Computed values

- free-standing (-111) slab of monoclinic (P21/c) ZrO₂ with 5 cation layers, after replacement of 4 O with 4 NH per 44 Å² on each of the two surfaces: r²SCAN+rVV10 (remark: not checked against measurements) tensile (+) or compressive (−) surface stress along the cell's 6.76 Å axis 1.91 N/m, tension-positive surface stress at right angles to the cell's 6.76 Å side 2.17 N/m, shear surface stress along the 6.76 Å cell edge (absolute value) 0.20 N/m